VGe2Sb (R3m), biaxial ε∥ = +0.8%, (0001) plane / DFT (PBEsol) / volume: 19.3 Å³ per atom
Ta3Nb5 (Pmmm) / MACE-MPA-0 (machine-learned potential) / shear modulus (Hill average): 21.31 GPa / Young's modulus (Hill average): 61.46 GPa / Poisson's ratio (Hill average): 0.442 / longitudinal speed of sound in a polycrystal: 4.233 km/s / transverse speed of sound in a polycrystal: 1.366 km/s / elastic Debye temperature: 175.7 K